When a neutral vacancy on the Ge sublattice in HfPtGe (Pnma) (24-atom cell, from the pure elements) is calculated with rev-vdW-DF2 (remark: doubtful: it includes the strain energy of another functional's geometry), the formation energy is 1.77 eV.
When neutral interstitial Ta in Ba2ScTaO6 (P4/mmm) (30-atom cell, from the pure elements) is calculated with r2SCAN meta-GGA (remark: doubtful: two programs disagree under PBEsol), the formation energy is 7.31 eV.